Calculated properties

compound; space group; theory; average QTAIM atomic volume of Pd [Å3]; average QTAIM atomic volume of Zn [Å3]; average QTAIM atomic volume of Bi [Å3]
Pd6ZnBi; P4/mmm; DFT-r2SCAN; 16.2; 11.5; 18.2